Computed values

non-crystalline SiO₂ carrying 4.1 OH per nm² of surface, C atom (in C2H6ClSi; bonded to 3 H and Si; one of 2 alike) of the adsorbed product of the step O-H* + SiMe3Cl → O-SiMe2Cl* + CH4, at a coverage of 0.69/nm² by r²SCAN+rVV10 (remark: one small patch, and a learned potential made the glass; the surface is metastable, as it has a lower form; the product may have lower forms) => r(C-H) 1.09 Å, r(C-Si) 1.84 Å, perpendicular height above the outermost heavy atom of the adsorbate-free substrate 1.0 Å